Within r2SCAN+rVV10, a neutral missing Se atom (Va_Se) in CrSe3V in P2_1/m, No. 11 is found to have a total magnetic moment change ΔM upon vacancy formation of 2 μ_B.
CuV(PO4)2 in P21/m was studied in r2SCAN+U, where its modulus of rigidity equals 44 GPa and its E equals 104 GPa.
AlO5SiY in Pbam, No. 55 was studied in an estimate of Ce³⁺'s light (r2SCAN+U ΔSCF and a learned potential's force constants), where its Ce(III) luminescence Stokes shift (est.) equals 0.21 eV and its estimated FWHM of each of the two Ce³⁺ emission bands at 300 K equals 203 meV.
GeO4Ti in P-42_1m, No. 113 was studied in DFT (r2SCAN), where its atomic volume equals 10 Å³/atom.
The (101) surface of CuZn2AlS4 in I-42m was studied in DFT (r2SCAN), where its molecular H2 adsorption energy (DFT, r2SCAN) equals -0.11 eV.
BiS6Y3 in P2_1, No. 4 was studied in DFT (r2SCAN), where its net spin moment equals 0.0 μB per atom.
Ba3Bi2O8 in R-3m was studied in HSE06 with spin-orbit coupling where it matters, over all directions, where its m_e* equals 0.41 m_e.
Within DFT (r2SCAN), GeNTi3 in Cmcm, No. 63 is found to have a bulk modulus B_0 of 180 GPa.
A (110)-oriented surface of wurtzite-stannite Ag2GeHgS4 was studied in DFT (r2SCAN), where its surface energy γ equals 0.2 J/m².
Within DFT (r2SCAN), a (210)-oriented surface of Al2CNb3 in P4_132, No. 213 is found to have a work function Φ of 4.0 eV.
Within DFT (r2SCAN), interstitial C in ScZr3O in Pm-3m is found to have a binding energy for single-C insertion of 1.71 eV, a lattice volume expansion due to a single carbon interstitial of 7.8 Å^3 and a net spin moment change of the simulation cell after inserting one carbon atom of 0.00 μ_B.
Within DFT (r2SCAN), FeCo5Ga4 in R-3m is found to have a heat of formation of -0.2 eV per atom.
Within hybrid DFT (HSE06), SrAl2Sb2O7 in R-3 is found to have a calculated energy band gap of 4.4 eV.
Within DFT (r2SCAN), cubic Na3SbSe4 is found to have a self-trapped hole level depth of 0.56 eV and a self-trapping energy E_ST of a hole of 0.03 eV.
Within DFT (r2SCAN), Ta5Si3N in P63/mcm is found to have an atomic volume of 14 Å³/atom.
Within DFT (r2SCAN), AlFe5Si4 in C2/m, No. 12 is found to have a theoretical density of 6.74 g/cm^3, an E_hull (compound itself excluded from the hull) of -1 meV per atom, a crystal binding energy relative to isolated atoms of 4.86 eV per atom and a density of states at the Fermi level of 0.17 per eV per atom.